Computed values

Crystal & Symmetry & Method & Energy of mixing from CdAl2Se4 and ZnAl2Se4 in the I-4 structure [meV/atom] \\
\hline
ZnCdAl₄Se₈ (zinc cadmium aluminum selenide) & C2, No. 5 & DFT (PBEsol) & 3.987 \\